When Cu1 Ru5 (P-62m) is calculated with r²SCAN, the resistivity times mean free path, ρλ (along c) is 8.644 10⁻¹⁶ Ω m².
When Ti1 Zn1 Zr2 (P42/mmc) is calculated with r2SCAN+SOC, the volume is 19 Å³/atom.
When IrN2 (P21/c) (-1.2% uniaxial strain along [010]) is calculated with rev-vdW-DF2, the calculated band gap is 0.4 eV.
We ran MGGAC on C3 Ge1 Hf4 (Pm-3m) and found that its density of states within about 0.4 eV of the Fermi level is 0.128 states/eV per atom.
When Sn3O4 (P21/c) (+2% uniaxial strain along [001], other dimensions held) is calculated with LDA, the energy relative to the unstrained cell is 2.421 meV/atom and the uniaxial stress, positive in tension is 2.716 GPa.
When full-Heusler FeCo2Ga (uniaxial [111] strain of +1.5%, laterally clamped) is calculated with r²SCAN, the net moment is 1.3 μB/atom. Experiment gives unstrained FeCo2Ga (Fm-3m) a saturation moment per atom of 1.29 μB.
We ran GGA-PBEsol on Na3BiSe4 (I-42m) and found that its elastic constant C44 is 3.84 GPa.
When O1 Sb2 Ti1 Zr1 (C2/m) is calculated with HSE, the volume is 21 Å³/atom.
We ran GGA-PBEsol on As1 Bi2 Ge2 Mg2 P1 (C2) and found that its volume is 28 Å³/atom.
When Ge1 Si2 Sn1 (Cc) (uniaxial [001] strain of +2%, laterally clamped) is calculated with HSE, the calculated smallest direct gap is 1.061 eV, the energy relative to the unstrained cell is 4.401 meV/atom and the uniaxial stress, positive in tension is 2.904 GPa.
When As1 P1 Zn1 (I212121) is calculated with MACE-MPA-0 (machine-learned potential), the energy of formation is -0.1 eV/atom.
We ran r²SCAN on C1 Lu2 (P-3m1) and found that its resistivity times mean free path, ρλ (in the basal plane) is 20.34 10⁻¹⁶ Ω m² and its resistivity times mean free path, ρλ (along c) is 44.96 10⁻¹⁶ Ω m².
When Au1 V1 (P4/nmm) (at p = 8 GPa) is calculated with LDA, the density of states within about 0.2 eV of the Fermi level is 1.366 states/eV per atom, the mean Fermi velocity is 2.048 10⁵ m/s, the spin polarisation near the Fermi level is 4.13 % and the largest spin moment on one atom is 0.179 μB.
When IrBiS (P213) is calculated with SCAN, the calculated smallest direct gap is 1.427 eV.
We ran PET-MAD-S 1.6 (machine-learned potential) on Mg1 N2 Ta1 (R-3m) and found that its lowest optical phonon at the zone centre (negative if imaginary) is 205.0 cm⁻¹.
We ran LDA on Ag1 Cd2 Ga1 Te4 (I-42m) (biaxial ε∥ = +0.5%, (001) plane) and found that its calculated smallest direct gap is 0.265 eV.